Simulation summary

formula  symmetry  case  theory  remark  theoretical band-gap energy [eV]  measured
HgZn4S2Te3  R3m  -0.5% biaxial strain in the (0001) plane  DFT-PBEsol  -  0.00  -
Zn7HgSe7Te  No. 156  +2% strain along the [0001] axis, no transverse cell relaxation  PBE0  -  1.61  -
Hf3Te2  No. 139  biaxial ε_∥ = +1.2%, (001) plane  HSE06+D3(BJ)  -  0.00  -
LiAgC2  No. 187  biaxial ε_∥ = +3%, (0001) plane  TPSS  -  1.76  -
C6H15N3O7  No. 4  -  TASK  -  4.68  -
Y2FeMoCSi2  No. 8  -  DFT-PBEsol  -  0.00  -
CdHgZn2S3Se  No. 8  -  DFT-HSE06  -  1.78  -
C5H5BrClN  No. 29  under 1.5 GPa  PBEsol+D3  -  2.55  -
C4H12F4O2Se2Sn2  No. 2  -  HSE06+D3  -  4.76  -
NbCo2Pb  Fm-3m  -  PBEsol+DMFT  -  0.00  -
TiCo4Pt  No. 216  -1.5% biaxial strain parallel to (111), zero out-of-plane strain  DFT-HSE06  -  0.00  -
Ru3Ir3Co  No. 8  parallel (FM) spin order  BLYP  -  0.00  -
HfS2I2  P-1  on the lattice of HfSe2I2  r²SCAN+D3(BJ)  -  1.74  -
Y2TaNbO8  No. 3  -  DFT-HSE06  -  5.16  -
Cd2PbSe2Te  P3m1  -  MGGAC  -  1.47  -
HfSSe  No. 186  uniaxial strain ε = +0.75% along [1-100]  rev-vdW-DF2  -  0.65  -
Hf3TiS5Se3  P3m1  -  HSE03  -  0.29  -
Mg2Ta2O7  C2/m  -1% uniaxial strain along [100]  DFT-HSE06  -  5.43  -
Mg4Mo3WN8  No. 44  -  evGW0@r²SCAN  -  1.30  -
Ta2SiC  P63/mmc  -  LAK  -  0.00  -
V10NbW  No. 10  -  HSEsol  -  0.00  -
AlGaSnBi2  No. 119  -  DFT-r2SCAN  -  0.00  -
CdSnBi2  Fm-3m  at 6 GPa  HSEsol  -  0.00  -
C6H10N2O4  No. 72  under 4 GPa  optB86b-vdW  -  1.42  -
Cu3Sn  No. 139  -  DFT-PBEsol  -  0.00  Cu3Sn (phase not stated): band gap 0 eV (a metal, no gap)
antimony triiodide (SbI3)  No. 162  fixed RuI3 cell  BEEF-vdW  -  1.67  unstrained SbI3 (R-3): band gap 2.3 eV
FeCo2B4  Immm  -  DFT-HSE06  -  0.00  -
C8H26Al2N4  P-1  -  r²SCAN+D3(BJ)  doubtful: the cell isn't fully relaxed  4.07  -
PbMg2SeTe2  Cm  -  OFR2  -  1.54  -
Sb3S2  No. 139  -  DFT (LDA)  -  0.00  -
AuCuSb  No. 216  -  DFT-HSE06  -  0.00  -
HfZrMo4O16  Pm  -  DFT-HSE06  -  4.66  -